{"formula": "Cu2O", "sg": "Pn-3m", "case": "+0.8% biaxial strain in the (110) plane", "xc": "DFT-PBE", "lowest optical phonon at the zone centre (negative if imaginary) [cm⁻¹]": 69.41}